According to optB88-vdW//r²SCAN+rVV10, the reaction [C6H5S]* + Mo(CO)6 → [C6H5S]Mo(CO)5* + CO at a full inhibitor layer of benzenethiol (bound by PhSH + OH* → C6H5S* + H2O; 2.7 per nm²), less one molecule per cell, on a-Al2O3 (7.2 OH/nm²) (supercell area of 1.11 nm²) (remark: not checked against measurements; one patch of a glass that a learned potential made; the slab has a lower form) has an energy of the transition state with respect to the separated reactants of 0.16 eV, an activation energy from the adsorbed state of 0.98 eV, an energy of the adsorbed products relative to the separated reactants of -0.45 eV and an E(separated products) − E(separated reactants) of -0.24 eV. According to binary-encounter-Bethe (BEB) theory on Hartree-Fock orbitals with an ωB97M-V threshold, gaseous NbCl4(NCO) (name: tetrachloro(isocyanato)niobium) (remark: not checked against measurements; Hartree-Fock's electronic state may differ from DFT's) has an electron-impact TICS at 12 eV of 0.193 Å², an electron-impact TICS at 15 eV of 1.51 Å², an electron-impact TICS at 20 eV of 5.76 Å², an electron-impact TICS at 30 eV of 12.1 Å², an electron-impact TICS at 50 eV of 17.5 Å² and an electron-impact TICS at 70 eV of 18.9 Å². At the r²SCAN+rVV10 level, the reaction NH2* + aniline → NHPh* + NH3 (surface group's replacement) on Si(100)-(2×1), with one NH2 and one H on each dimer, and every NH2 on the same side of the row (1.18 nm² cell) shows an outward dipole moment of the cell at the transition state relative to the unreacted surface of -0.02 e Å, a Hirshfeld (stockholder) charge of the reacting Si atom in the transition structure of 0.18 e, a Hirshfeld (stockholder) charge of the reacting H atom in the transition structure of 0.08 e and a Δμz per cell (z outward, surface after the step minus surface before, any gaseous product removed) of 0.00 e Å. According to r²SCAN+rVV10, one H2 molecule in amorphous SiOₓ with x = 1.75 (modelled as Si40O70) (at one cell's bottleneck, in a ring of 8 Si and 7 O atoms, centred 2.58 Å from the nearest atom of the undisturbed glass, closest contact H to O 2.63 Å, at the transition state) (remark: the glass is a bond-switching model) has an overall charge on the molecule by Bader partitioning of 0.01 e, a bond length r of the molecule of 0.740 angstrom, a largest atomic displacement u_max (glass atoms only) of 0.09 angstrom and an E_strain (glass) of 0.02 eV.